DFT-PBEsol gives TiSi4TaC6 in P3m1 a shear modulus (Hill average) of 99.82 GPa, a Young's modulus (Hill average) of 257.6 GPa, an elastic constant C11 of 398.0 GPa, an elastic constant C12 of 116.3 GPa, an elastic constant C13 of 100.8 GPa and an elastic constant C33 of 410.8 GPa.
DFT (LDA) predicts that AlBiSe in P2_1/m has a shear modulus (Hill average) of 12.15 GPa, a Young's modulus (Hill average) of 30.43 GPa and a Poisson's ratio (Hill average) of 0.253.
PET-MAD-S 1.6 (machine-learned potential) gives Zr2AgSi in P4/mmm a shear modulus (Hill average) of 24.32 GPa, a Young's modulus (Hill average) of 68.17 GPa, an elastic constant C11 of 155.0 GPa, an elastic constant C12 of 82.01 GPa, an elastic constant C13 of 96.48 GPa and an elastic constant C33 of 187.6 GPa.
PET-OMAD-S (machine-learned potential) gives CaZnSi in P4/nmm a shear modulus (Hill average) of 37.62 GPa, a Young's modulus (Hill average) of 92.91 GPa, an elastic constant C11 of 109.8 GPa, an elastic constant C12 of 26.22 GPa, an elastic constant C13 of 39.96 GPa and an elastic constant C33 of 93.83 GPa.
MACE-MPA-0 (machine-learned potential) gives SrBi2ZrO6 in R-3 a shear modulus (Hill average) of 39.43 GPa, a Young's modulus (Hill average) of 100.7 GPa, an elastic constant C11 of 143.6 GPa, an elastic constant C12 of 74.36 GPa, an elastic constant C13 of 28.97 GPa and an elastic constant C33 of 133.1 GPa.
MACE-MPA-0 (machine-learned potential) gives Ca2RhPdGa in Imm2 a shear modulus (Hill average) of 30.23 GPa, a Young's modulus (Hill average) of 78.36 GPa, a Poisson's ratio (Hill average) of 0.296, a longitudinal speed of sound in a polycrystal of 4.334 km/s, a transverse speed of sound in a polycrystal of 2.333 km/s and an elastic Debye temperature of 279.0 K.
MACE-MPA-0 (machine-learned potential) predicts that NbMn4Al in F-43m has a shear modulus (Hill average) of 77.64 GPa, a Young's modulus (Hill average) of 206.1 GPa, an elastic constant C11 of 288.8 GPa, an elastic constant C12 of 154.4 GPa, an elastic constant C44 of 85.50 GPa and a Poisson's ratio (Hill average) of 0.328.
MACE-MPA-0 (machine-learned potential) gives ordered CuTlS0.5Te1.5 in C2 a shear modulus (Hill average) of 12.64 GPa, a Young's modulus (Hill average) of 34.25 GPa, a Poisson's ratio (Hill average) of 0.354, a longitudinal speed of sound in a polycrystal of 2.908 km/s, a transverse speed of sound in a polycrystal of 1.381 km/s and an elastic Debye temperature of 149.2 K.
BEEF-vdW gives Al2SeSI2 in P-1 a shear modulus (Hill average) of 3.79 GPa, a Young's modulus (Hill average) of 9.81 GPa and a Poisson's ratio (Hill average) of 0.294.
BLYP gives BNbO4 in F-43m a shear modulus (Hill average) of 34.78 GPa, a Young's modulus (Hill average) of 95.32 GPa, an elastic constant C11 of 153.9 GPa, an elastic constant C12 of 106.6 GPa and an elastic constant C44 of 45.08 GPa.
PET-OMat-S (machine-learned potential) predicts that Zr2GeSi2 in C2/c has a shear modulus (Hill average) of 48.26 GPa, a Young's modulus (Hill average) of 126.9 GPa, a Poisson's ratio (Hill average) of 0.315, a longitudinal speed of sound in a polycrystal of 5.517 km/s, a transverse speed of sound in a polycrystal of 2.866 km/s and an elastic Debye temperature of 367.2 K.
GFN1-xTB (tight binding) predicts that Rh7Pt in Fm-3m has a shear modulus (Hill average) of 68.38 GPa, a Young's modulus (Hill average) of 182.3 GPa, an elastic constant C11 of 270.9 GPa, an elastic constant C12 of 136.8 GPa, an elastic constant C44 of 69.29 GPa and a Poisson's ratio (Hill average) of 0.333.
DFT-PBEsol gives MgAl2GeN4 in I-4 a shear modulus (Hill average) of 101.3 GPa, a Young's modulus (Hill average) of 256.2 GPa, an elastic constant C11 of 253.3 GPa, an elastic constant C12 of 144.8 GPa and an elastic constant C13 of 143.4 GPa.
Stillinger-Weber (force field) gives ordered Hg0.2Cd0.8Se0.8Te0.2 in Imm2 a shear modulus (Hill average) of 25.21 GPa, a Young's modulus (Hill average) of 64.75 GPa, a Poisson's ratio (Hill average) of 0.284, a longitudinal speed of sound in a polycrystal of 3.652 km/s, a transverse speed of sound in a polycrystal of 2.005 km/s and an elastic Debye temperature of 216.7 K.
DFT-PBEsol gives In3GaAlAs5 in Cm a shear modulus (Hill average) of 31.37 GPa, a Young's modulus (Hill average) of 80.29 GPa, a Poisson's ratio (Hill average) of 0.280, a Vickers hardness (empirical estimate) of 4.736 GPa, a longitudinal speed of sound in a polycrystal of 4.425 km/s and a transverse speed of sound in a polycrystal of 2.447 km/s.
PET-OMat-S (machine-learned potential) gives ordered Cd0.25Hg0.75Te0.25Se0.75 in Cm a shear modulus (Hill average) of 14.31 GPa, a Young's modulus (Hill average) of 38.30 GPa, a highest zone-centre vibration of the computed cell of 165.3 cm⁻¹, an energy of mixing from CdHg3Se4 and CdHg3Te4 in the I-42m structure of 4.040 meV/atom, a Poisson's ratio (Hill average) of 0.339 and a longitudinal speed of sound in a polycrystal of 2.898 km/s.
DFT-HSE06 gives Ni3In2Bi in P-6m2 a shear modulus (Hill average) of 47.32 GPa, a Young's modulus (Hill average) of 124.2 GPa, an elastic constant C11 of 169.7 GPa, an elastic constant C12 of 87.51 GPa, an elastic constant C13 of 65.45 GPa and an elastic constant C33 of 216.5 GPa.
PET-OMAD-S (machine-learned potential) predicts that calcium silicon nitride in I-42d has a shear modulus (Hill average) of 73.19 GPa, a Young's modulus (Hill average) of 186.7 GPa, an elastic constant C11 of 335.6 GPa, an elastic constant C12 of 67.60 GPa, an elastic constant C13 of 108.7 GPa and an elastic constant C33 of 127.8 GPa.
PET-MAD-S 1.6 (machine-learned potential) gives Sn5Ge2Si3 in R3m a shear modulus (Hill average) of 24.74 GPa, a Young's modulus (Hill average) of 64.04 GPa, an elastic constant C11 of 82.69 GPa, an elastic constant C12 of 33.81 GPa, an elastic constant C13 of 32.48 GPa and an elastic constant C33 of 105.8 GPa.
DFT-PBEsol predicts that Mg2HgGe in Fm-3m has a shear modulus (Hill average) of 34.13 GPa, a Young's modulus (Hill average) of 86.20 GPa, an elastic constant C11 of 120.1 GPa, an elastic constant C12 of 30.76 GPa, an elastic constant C44 of 28.48 GPa and a Poisson's ratio (Hill average) of 0.263.
MACE-MPA-0 (machine-learned potential) predicts that Mo3Mn3Ir3SiGe2 in Imm2 has a shear modulus (Hill average) of 91.05 GPa, a Young's modulus (Hill average) of 242.3 GPa, a highest zone-centre vibration of the computed cell of 298.5 cm⁻¹, an energy of mixing from MoMnIrSi and MoMnIrGe in the F-43m structure of 4.251 meV/atom, a Poisson's ratio (Hill average) of 0.330 and a longitudinal speed of sound in a polycrystal of 5.490 km/s.
DFT-HSE06 predicts that Ag2HfP2 in P-3m1 has a shear modulus (Hill average) of 53.22 GPa, a Young's modulus (Hill average) of 136.8 GPa, an elastic constant C11 of 183.8 GPa, an elastic constant C12 of 81.56 GPa, an elastic constant C13 of 75.56 GPa and an elastic constant C33 of 133.9 GPa.
PET-OMat-S (machine-learned potential) predicts that Sc3Ni2Ga in P4/mmm has a shear modulus (Hill average) of 45.02 GPa, a Young's modulus (Hill average) of 116.7 GPa, an elastic constant C11 of 150.0 GPa, an elastic constant C12 of 64.29 GPa, an elastic constant C13 of 75.08 GPa and an elastic constant C33 of 130.1 GPa.
SevenNet-l3i5 (machine-learned potential) gives Bi2OSe2 in Cmc21 a shear modulus (Hill average) of 12.31 GPa, a Young's modulus (Hill average) of 31.52 GPa, a Poisson's ratio (Hill average) of 0.281, a longitudinal speed of sound in a polycrystal of 2.269 km/s, a transverse speed of sound in a polycrystal of 1.252 km/s and an elastic Debye temperature of 142.0 K.
SevenNet-l3i5 (machine-learned potential) predicts that CsScSe2 in R-3m has a shear modulus (Hill average) of 19.44 GPa, a Young's modulus (Hill average) of 49.61 GPa, an elastic constant C11 of 63.39 GPa, an elastic constant C12 of 22.33 GPa, an elastic constant C13 of 22.66 GPa and an elastic constant C33 of 70.33 GPa.
DFT-r2SCAN predicts that Ga2AsSb in Pmm2 has a shear modulus (Hill average) of 39.16 GPa, a Young's modulus (Hill average) of 96.85 GPa, a Poisson's ratio (Hill average) of 0.236, a Vickers hardness (empirical estimate) of 5.913 GPa, a longitudinal speed of sound in a polycrystal of 4.571 km/s and a transverse speed of sound in a polycrystal of 2.685 km/s.
PET-OMat-S (machine-learned potential) predicts that Ti2NbTa3N6 in R3 has a shear modulus (Hill average) of 151.1 GPa, a Young's modulus (Hill average) of 385.7 GPa, an elastic constant C11 of 437.3 GPa, an elastic constant C12 of 154.2 GPa, an elastic constant C13 of 219.1 GPa and an elastic constant C33 of 569.5 GPa.
PET-OMAD-S (machine-learned potential) predicts that MoIr3 in Pm-3m has a shear modulus (Hill average) of 217.3 GPa, a Young's modulus (Hill average) of 537.3 GPa, an elastic constant C11 of 570.0 GPa, an elastic constant C12 of 224.3 GPa, an elastic constant C44 of 253.2 GPa and a highest zone-centre vibration of the computed cell of 177.9 cm⁻¹.
PET-MAD-S 1.6 (machine-learned potential) predicts that MoRu5Al4 in P4/mmm has a shear modulus (Hill average) of 104.6 GPa, a Young's modulus (Hill average) of 267.8 GPa, an elastic constant C11 of 315.1 GPa, an elastic constant C12 of 139.9 GPa, an elastic constant C13 of 146.8 GPa and an elastic constant C33 of 335.2 GPa.
EAM (force field) gives Co9Cu2Pd in Immm a shear modulus (Hill average) of 55.83 GPa, a Young's modulus (Hill average) of 150.5 GPa, a highest zone-centre vibration of the computed cell of 297.4 cm⁻¹, an energy of mixing from Co3Pd and Co3Cu in the I4/mmm structure of 3.143 meV/atom, a Poisson's ratio (Hill average) of 0.348 and a longitudinal speed of sound in a polycrystal of 5.132 km/s.
DFT-PBEsol gives Cs2MgBrClI2 in Immm a shear modulus (Hill average) of 5.85 GPa, a Young's modulus (Hill average) of 15.63 GPa, a Poisson's ratio (Hill average) of 0.337, a longitudinal speed of sound in a polycrystal of 2.383 km/s and a transverse speed of sound in a polycrystal of 1.183 km/s.
DFT-PBEsol gives TaV2MoO6 in R3 (remark: doubtful: it relaxed to a cell whose proportions differ from the given one's by over 8%) a shear modulus (Hill average) of 60.73 GPa, a Young's modulus (Hill average) of 166.5 GPa, an elastic constant C11 of 235.4 GPa, an elastic constant C12 of 181.6 GPa, an elastic constant C13 of 196.1 GPa and an elastic constant C33 of 382.4 GPa.